DFT results

## Ru4Al3ScSr8O24 (Pm-3m)
r2SCAN+U results
theoretical density: 5.70 g/cm3
E_compound − E_competing phases: 15 meV/atom